Computed values

According to LDA, ordered Mg0.25Cd0.75S (I-42m, #121) has a calculated smallest direct gap of 1.355 eV.
According to N12, C3 Si2 Ta1 (P3m1, #156) has an elastic constant C33 of 449.4 GPa, an elastic constant C44 of 43.08 GPa, a Poisson's ratio (Hill average) of 0.318, a longitudinal speed of sound in a polycrystal of 7.201 km/s, a transverse speed of sound in a polycrystal of 3.720 km/s and an elastic Debye temperature of 553.9 K.
At the PET-MAD-S 1.6 (machine-learned potential) level, Ga3PAsSb (P3m1) shows an elastic constant C44 of 34.95 GPa, a Poisson's ratio (Hill average) of 0.242, a Vickers hardness (empirical estimate) of 5.806 GPa, a longitudinal speed of sound in a polycrystal of 4.723 km/s, a transverse speed of sound in a polycrystal of 2.755 km/s and an elastic Debye temperature of 316.0 K.
According to r2SCAN+D3(BJ), VSnSSe3 (Cm) (on the lattice of ZrSnSSe3) has a density of states within about 0.2 eV of the Fermi level of 0.329 states/eV per atom, a spin polarisation near the Fermi level of 92.44 % and a largest spin moment on one atom of 1.420 μB.
At the PBEsol level, orthorhombic LaInO3 (Pnma, #62) (-0.75% uniaxial strain along [100]) shows an energy relative to the unstrained cell of 0.367 meV/atom and a uniaxial stress, positive in tension of -1.123 GPa.
At the AM05 level, WMoO6 (R3m) shows a mean electron effective mass of 0.89 electron masses.
At the r2SCAN level, Au2 Ti1 Zn1 (P4/mmm, #123) (on the lattice of ScAu2Zn) shows a net magnetic moment of 0.28 μB per atom.
At the HSE06 level, Ag1 Sr1 Zn1 (P4/nmm, #129) (on the lattice of SrPtZn) shows a density of states within about 0.2 eV of the Fermi level of 0.541 states/eV per atom.
According to r2SCAN-L, IrPt3 (Pmmm) has a formation energy of 0.06 eV per atom.
At the PBEsol level, Al2 In3 P3 Sb2 (Imm2, #44) shows a formation energy of -0.21 eV per atom.
At the r2SCAN level, Al1 O4 Ta1 (I41/a, #88) shows a formation energy of -3.15 eV per atom.
According to r2SCAN, Nb1 Ni2 Si3 (Cm, #8) has a density of 5.803 g/cm³, a mean distance to the nearest neighbour of 2.338 Å and a mean distance from Nb to its 10 nearest neighbours of 2.668 Å.